TaMoAs2 (P-3m1), (10-10) surface, 5.7 Å film / GGA-PBEsol / WF: 4.6 eV
CaGeN (P4/nmm), neutral missing calcium atom, simulation box of 24 atoms / r²SCAN / electronic DOS in a window of about ±0.4 eV centered on the Fermi energy: 0.172 states/eV per atom